DFT results

When a surface Ti atom (bonded to 5 N, and to B of the adsorbate; level with the adsorbate-free surface's top heavy atom) beside the adsorbed product of the step B2H6 → H* + B2H5* (B2H6 dissociates at its B-H bond) on bare TiN (100) substrate (adsorbed at an areal density of 0.86/nm²) is calculated with PBEsol ΔSCF on r²SCAN+rVV10 geometries (remark: its lab check passed, but had no case like this; its calibration, in a metal, may not carry over; the product may have lower forms), the Ti 2p3/2 BE (vs. E$_{F}$, one-point calibration to experiment) is 454.80 eV. When a surface Ti atom (bonded to 5 O, and to F of the adsorbate; 1.6 Å below the adsorbate-free surface's top heavy atom; one of 2 alike) beside intact adsorbed ClF3 on surface-hydroxylated anatase TiO$_{2}$(001) (4.7 OH_t/nm²) (adsorbed at an areal density of 0.78/nm²) is calculated with HSE06 ΔSCF on r²SCAN+rVV10 geometries (remark: its lab check passed, but had no case like this; the real surface's full reconstruction is left out; partly dissociated, with a bond stretched by over 18%; its calibration, in a metal, may not carry over; less sure for a transition metal in a compound), the binding energy E$_{b}$ of the titanium 2p3/2 level with respect to the vacuum level of the surface without adsorbates (calibrated to one measured line) is 463.94 eV. We ran PBEsol ΔSCF on r²SCAN+rVV10 geometries on a Ti atom (bonded to 4 F, and to 2 O of the surface) of intact adsorbed TiF4 on hydroxylated ($\bar{1}$11) surface of monoclinic HfO$_{2}$ with 2.3 terminal and 2.3 bridging OH groups per nm² (adsorbed at an areal density of 0.76/nm²) (remark: its lab check passed, but had no case like this; its calibration, in a metal, may not carry over; less sure, as electrons probably drifted into a level that the hole pulls down; less sure for a transition metal in a compound) and found that its binding energy E$_{b}$ of the titanium 2p3/2 level with respect to the vacuum level of the surface without adsorbates (calibrated to one measured line) is 463.76 eV. We ran PBEsol ΔSCF on r²SCAN+rVV10 geometries on a Ti atom (in Cl3Ti; bonded to 3 Cl, and to 2 O of the surface) of the adsorbed product of the step O-H* + TiCl4 → O-TiCl3* + HCl on OH-terminated bixbyite Y$_{2}$O$_{3}$(111) with a bridging OH density of 3.1 nm⁻² (adsorbed at an areal density of 0.52/nm²) (remark: its lab check passed, but had no case like this; its calibration, in a metal, may not carry over; the product may have lower forms; less sure, as electrons probably drifted into a level that the hole pulls down; less sure for a transition metal in a compound) and found that its binding energy E$_{b}$ of the titanium 2p3/2 level with respect to the vacuum level of the surface without adsorbates (calibrated to one measured line) is 460.50 eV. We ran r²SCAN ΔSCF on r²SCAN+rVV10 geometries on a surface Ti atom (bonded to H and 8 Si, and to C of the adsorbate; level with the adsorbate-free surface's top heavy atom; one of 2 alike) beside intact adsorbed Ti(OiPr)4 on bare C54-TiSi2(001) (coverage 0.64 per nm²) (remark: its lab check passed, but had no case like this; the thin slab distorts; the surface is metastable, as it has a lower form; its calibration, in a metal, may not carry over) and found that its Ti 2p3/2 BE (vs. E$_{F}$, one-point calibration to experiment) is 453.79 eV. When a Ti atom (bonded to 4 O, and to 2 Ni of the surface) of intact adsorbed Ti(OMe)4 on bare NiSi(010), in the setting Pnma, whose b is the shortest axis (coverage 0.89 per nm²) is calculated with r²SCAN ΔSCF on r²SCAN+rVV10 geometries (remark: its lab check passed, but had no case like this; the thin slab distorts; the surface is metastable, as it has a lower form; partly dissociated, with a bond stretched by over 18%; its calibration, in a metal, may not carry over; less sure for a transition metal in a compound), the Ti 2p3/2 BE (vs. E$_{F}$, one-point calibration to experiment) is 455.47 eV. When a surface Ti atom (bonded to 9 Ti, and to 2 N of the adsorbate; 0.2 Å above the adsorbate-free surface's top heavy atom) beside the adsorbed product of the step N2H4 → NHNH2* + H* (N2H4 dissociates at a bond to H) on bare Ti(0001) surface (adsorbed at an areal density of 0.84/nm²) is calculated with r²SCAN ΔSCF on r²SCAN+rVV10 geometries (remark: its lab check passed, but had no case like this; the product may have lower forms), the Ti 2p3/2 BE (vs. E$_{F}$, one-point calibration to experiment) is 453.84 eV, the titanium 2p3/2 core-electron binding energy shift (ΔCEBE) from the same level in the substrate is 0.12 eV, the Ti 2p3/2 CLS in the initial-state approximation, relative to the substrate peak is 0.30 eV and the final-state (screening) contribution to the Ti 2p3/2 binding energy shift from the substrate line is -0.18 eV. We ran PBEsol ΔSCF on r²SCAN+rVV10 geometries on a Ti atom (in I3Ti; bonded to 3 I, and to 4 Rh of the surface) of reacted TiI4 (split into I3Ti (on Rh) and I (on Rh)) on bare Rh(111) surface (adsorbed at an areal density of 1.01/nm²) (remark: its lab check passed, but had no case like this; its calibration, in a metal, may not carry over; other products may be lower; less sure for a transition metal in a compound) and found that its Ti 2p3/2 BE (vs. E$_{F}$, one-point calibration to experiment) is 454.36 eV. When a Ti atom (bonded to 5 N at 1.99 to 2.17 Å and 1 Cl at 2.69 Å; bonded to the added Cl; in the electrode's outer plane against the amorphous HfO2) at Cl on O's site (2.4 Å into the amorphous HfO2 from the electrode's outer plane) in a stack of amorphous HfO$_{2}$/amorphous SiO$_{2}$ stack sandwiched between TiN(001) electrodes with 1.7 additional oxygen atoms/nm² is calculated with LAK ΔSCF on r²SCAN geometries (remark: atoms' shifts narrowly missed their lab check; one small model of the interface; the stack has a lower, rebuilt form; includes a wider rearrangement of the stack), the Fermi-level-referenced Ti 2p3/2 binding energy (calibrated with one measured line) is 455.02 eV and the shift in the titanium 2p binding energy from its average in the interior of the electrode in the structure without the defect is 0.02 eV.